crystal; symmetry; case; method; remark; result
chalcopyrite MgSnAs2; -; -; PET-OMat-S (machine-learned potential); -; formation energy per atom -0.30 eV/atom
BeO2; Pa-3, no. 205; -1% biaxial strain in the (001) plane; r²SCAN; without LO-TO splitting; highest Γ-point phonon frequency 974 1/cm
BeCd3TeS3; R3m, no. 160; on the lattice of BeHg3TeS3; GAM; doubtful: this method may have relaxed the cell to another structure than the given one; calculated energy band gap 1.00 eV
ordered Sc0.5Ga0.5N; P2/m, no. 10; +1.2% biaxial strain in the (100) plane; GGA-PBEsol; -; "energy difference ΔE with respect to the unstrained lattice 3.916 meV atom⁻¹; average in-plane stress (σxx + σyy)/2 (tensile > 0) 4.936 GPa"
ScYTa2O8; P2, no. 3; -; r²SCAN; doubtful: two programs disagree under PBEsol; electron effective mass 2.51 m₀
Ag2GaBSe2S2; C2; -; GGA-PBEsol; -; "orientationally averaged electronic relative permittivity εr,∞ 8.769; long-wavelength index of refraction (isotropic average) 2.961"
Cd3ZnSe3Te; P3m1, no. 156; -; PET-MAD-S 1.6 (machine-learned potential); -; "second-order elastic constant C44 12.47 GPa; Poisson's ratio (Voigt–Reuss–Hill average) 0.346; longitudinal acoustic velocity (polycrystalline average) 3.530 km/s; polycrystalline shear wave velocity 1.715 km/s; θD from the mean sound velocity 187.2 K"
RuAl2; I4/mmm, no. 139; +0.75% uniaxial strain along [001]; r²SCAN; without LO-TO splitting; highest Γ-point phonon frequency 452 1/cm